First-principles data

At the r²SCAN+rVV10 level, the etch step (*O)SiF3 + HF(g) → *OH + SiF4(g) (HF breaking the last Si-O back bond, with a neighbouring group of the surface as the proton's relay; once the site has reacted with 1 HF) on α-quartz SiO2(0001) with 9.7 OH per nm², all in geminal Si(OH)2 pairs (1.44 nm² cell) (remark: not checked against measurements) shows an adsorption energy of the reactant in the initial state, negative when bound of -0.61 eV, an E_rxn, isolated reactants to isolated products of -0.22 eV, a reaction energy before product desorption, relative to the separated reactants of -0.66 eV and a desorption energy of the product molecule of 0.45 eV.

According to HSE06-D3(BJ)//r²SCAN+rVV10 with a CCSD(T) cluster correction, the etch step (*Si)SiCl3 + Cl(g) → *Si• + SiCl4(g) (Cl• breaking the last Si-Si back bond; once the site has reacted with 2 HCl) on H-terminated Si(111) with one H per top-layer Si atom (1.15 nm² cell) (remark: not checked against measurements; its electronic state is in doubt; without the halogen atom's spin-orbit coupling) has an adsorption energy of the reactant in the initial state, negative when bound of -0.11 eV.